{"compound": "c-BN", "system": "sulfur-oxygen pair (S_N–O_N), in its lowest form at each charge", "method": "DD-r²SCAN", "remark": "the pair may not be bound; not checked against measurements", "lowest principal elastic dipole moment at charge +2 and E_F = E_v (positive sign: defect expands the lattice) [eV]": 24.1, "P_2 (principal elastic dipole components ordered P_1 ≤ P_2 ≤ P_3, positive = expansive), q = +2, E_F = E_VBM [eV]": 26.5, "highest elastic dipole principal value for the defect with charge +2, Fermi level at the top of the valence band (expansion positive) [eV]": 27.0}
{"compound": "4H-SiC", "system": "rhenium substitutional on silicon (Re_Si), 4H polytype, charge 0, spin 1/2, on the hexagonal site of Si, about Cs symmetry, nucleus: Si with 4 C at 1.88 to 1.89 Å, 3.13 Å from the atom with the most spin", "method": "DFT-HSE06", "remark": "a mean over unlike nuclei or directions; the isotropic part lacks core polarization", "²⁹Si isotropic hf coupling (A_xx + A_yy + A_zz)/3 [MHz]": -50.3, "anisotropic ²⁹Si hyperfine constant b (A∥ = a + 2b) [MHz]": -3.33}
{"compound": "reaction Cu(acac)2(g) + 4 [AlH(CH3)2]2(g) → CuAl2(s) + 2 Al(acac)(CH3)2(g) + 4 Al(CH3)3(g) + 4 H2(g)", "system": "acac: acetylacetonate", "method": "rev-vdW-DF2", "remark": "this method missed its lab check, putting depositions too far uphill", "reaction energy (electronic) [eV]": -3.11, "reaction free energy at 200 °C with each gas at 1 bar [eV]": -6.58, "reaction free energy at 300 °C with each gas at 1 bar [eV]": -7.25, "reaction free energy at 400 °C with each gas at 1 bar [eV]": -7.91}
{"compound": "anatase TiO2", "space_group": "I41/amd", "system": "Bi on Ti's site, net spin 1 μB at charge 0 and 0 μB at charge -1", "method": "HISS + one-dimensional multiphonon theory with HSE06 coupling", "remark": "one charge is never the lowest (negative U); other routes probably dominate; depends on where the coupling is taken; such values missed their lab check badly, and real capture can be far faster", "direct multiphonon electron capture cross-section at 300 K, charge state 0 [cm²]": 2.5e-19}
{"compound": "scission of surface-bound Al(CH3)2 into surface-bound Al(CH3) and CH3 on the Al/Ru termination of RuAl(110)", "method": "rev-vdW-DF2", "remark": "this method missed its lab check; no saddle, as the path falls straight to the products", "ΔE_max of the proposed path vs. adsorbed reactant [eV]": 0.00}
{"compound": "c-In2O3", "system": "titanium-carbon pair (Ti_In–C_O), charge +2, spin 1/2, on the In site with 6 O at a mean 2.19 Å, about C1 symmetry, nucleus: C with 1 O at 1.37 Å, 1 Ti at 1.99 Å and 2 In at 2.40 to 2.46 Å, part of the defect and with the most spin", "method": "r²SCAN on HSE06 geometries", "spin-up minus spin-down electron count in the atom's Voronoi cell [electrons]": 0.556}
{"compound": "tetragonal P42/nmc phase of ZrO2 with 12.5% of its cations replaced by Al, one adjacent cation plane after another along the c axis of the polar phase, and 3.12% of its O atoms removed for charge neutrality", "system": "stress-free, Zr28Al4O62 cell", "method": "DFT-PBEsol", "remark": "the same calculation in r2SCAN+rVV10 missed its lab check; the polar phase is strongly distorted", "ΔE vs. Pca2_1 [meV per formula unit]": -15.0}
{"compound": "Al3Ir", "space_group": "P63/mmc", "system": "cleavage along the (10-10) plane, Na3As-type structure, a cut that shares one atomic plane's atoms between the two sides, with Al outermost on both sides", "method": "DFT-r2SCAN", "remark": "this cut was chosen for its relaxed work, and a flat one may break fewer bonds", "broken-bond density [per nm²]": 48.5}
{"compound": "the gas-phase protolysis Sn(NH2)2Cl2 + NH3 → Sn(NH2)3Cl + HCl", "method": "PW6B95-D3(BJ)//ωB97X-D3(BJ)", "heat of reaction ΔH at 298 K [kJ/mol]": 85.1}
{"compound": "B diffusion along the Σ3 (110) twist grain boundary in bcc W", "method": "DFT-PBEsol", "remark": "the same calculation in r2SCAN missed its lab check", "ΔE for moving the solute from its most stable bulk W site to the segregation site (negative = downhill) [eV]": -1.58}
{"compound": "wurtzite AlN", "space_group": "P63mc", "system": "Sb on N's site, net spin 3 μB at charge +3 and 2 μB at charge +2", "method": "HSE06 + one-dimensional multiphonon theory", "remark": "the spin is unsure; other routes probably dominate; the repulsion is overstated; such values missed their lab check badly, and real capture can be far faster", "σ_p (direct multiphonon, 300 K, q = +2) [cm²]": 1.6e-22, "σ_p (direct multiphonon, 150 K, q = +2) [cm²]": 3.6e-24, "σ_p (direct multiphonon, 450 K, q = +2) [cm²]": 9.5e-22, "nonradiative hole capture coefficient at 300 K, direct multiphonon emission, for a centre initially in charge state +2 [cm³/s]": 1.5e-15, "apparent activation energy E_σ for hole capture at charge +2, from the cross-section near 300 K [eV]": 0.12}
{"compound": "a shorted capacitor of polar (Pca21) ZrO2 (001) between Au(111) electrodes", "system": "8 cation planes thick, fcc Au strained to fit the film, abrupt single-domain model, polarization counted from cubic fluorite", "method": "RPBE on r²SCAN+rVV10 geometries", "remark": "the same calculation in HSE06 missed its lab check; an electrode reconstructed", "electron barrier Φ_e at the interface with negative bound polarization charge [eV]": 2.40, "electron injection barrier at the electrode to which the polarization points [eV]": 2.57, "E_F − E_V at the interface that the polarisation points away from [eV]": 1.61, "hole barrier Φ_h at the interface with positive bound polarization charge [eV]": 1.44}
{"compound": "OH-terminated m-HfO2(001) (7.6 bridging OH nm⁻²)", "system": "Hf atom (in Cl2HHfO; bonded to O and 2 Cl, and to 3 O of the surface) of the adsorbed product of the step O-HfCl3* + H2O → O-HfCl2(OH)* + HCl (earlier: HfCl4 binds at O-H and loses Cl as HCl), coverage 0.95 per nm²", "method": "HSE06 ΔSCF on r²SCAN+rVV10 geometries", "remark": "its lab check passed, but had no case like this; the product may have lower forms; less sure for a transition metal in a compound", "ΔBE(Hf 4f7/2) vs. the substrate peak [eV]": 0.52}
{"compound": "amorphous InZnO_x (In/Zn = 1/5)", "system": "O atom (bonded to 1 In and 3 Zn; 3.82 Å from the defect) at an O vacancy (charge +2; the missing O was bonded to 4 Zn; nearest metals Zn at 1.9 Å, Zn at 2.0 Å, Zn at 2.1 Å, Zn at 2.9 Å and Zn at 3.3 Å)", "method": "DFT-r2SCAN", "remark": "not checked against measurements; a learned potential made the glass; without the cell's charged background, about 0.2 eV higher per unit of positive charge; with the core hole its sign may differ", "O 1s XPS binding energy shift (initial-state approximation) referenced to the mean of all O sites in the defect-free film [eV]": -0.33, "initial-state oxygen 1s core-electron binding energy minus that of the same atom without the defect [eV]": -0.09}
{"compound": "the product complex of the gas-phase ligand exchange WH2F4 + AlH3 → WH3F3 + AlH2F", "system": "singlet", "method": "ωB97X-D3(BJ)", "aluminum–fluorine distance for the bond that the reaction forms [Å]": 1.81, "Mayer bond order (MBO) of the Al–F bond created during the reaction": 0.62}
{"compound": "gaseous ScH2(NH2)", "system": "name: amidodihydridoscandium", "method": "binary-encounter-Bethe (BEB) theory on G0W0 levels//ωB97X-D3(BJ)", "remark": "not checked against measurements", "electron-impact ionisation rate coefficient for Maxwellian electrons at kT = 2 eV [m³/s]": 4e-16, "electron-impact ionisation rate coefficient for Maxwellian electrons at kT = 3 eV [m³/s]": 2.8e-15, "electron-impact ionisation rate coefficient for Maxwellian electrons at kT = 5 eV [m³/s]": 1.6e-14, "electron-impact ionisation rate coefficient for Maxwellian electrons at kT = 10 eV [m³/s]": 6.9e-14}